At the r²SCAN+rVV10//rev-vdW-DF2 level, the reaction Ru(C2H5)Cp(CO)2* + H* → Ru(C2H5)(CO)2* + CpH* on Ru(10-15) (remark: the same calculation in rev-vdW-DF2 missed its lab check; only an estimate, as no saddle converged) shows an activation energy Ea (reference: reactants adsorbed separately) of 1.82 eV.